Simulation summary

formula	symmetry	system	method	remark	A$_{iso}$(¹³⁹La) [MHz]	¹³⁹La dipolar hyperfine term A$_{dip}$ (A∥ = A$_{iso}$ + 2A_dip) [MHz]
hexagonal La2O3	P-3m1	Mn on La's site, charge -1, spin 5/2, about C3v symmetry, nucleus: La with 7 O at 2.35 to 2.81 Å, 5.52 Å from the atom with the most spin	DD-PBE0 on HSE06 geometries	hardly checked against measurements for such a metal; the isotropic part lacks core polarization	0.57	0.18